DFT results

DFT-HSE06 gives In2GaP2Sb (Cm, #8) (remark: doubtful: it includes the strain energy of another functional's geometry) a formation energy per atom of -0.29 eV/atom.
DFT (LDA) predicts that InGa4NAs4 (R3m, #160) has a formation energy per atom of -0.25 eV/atom.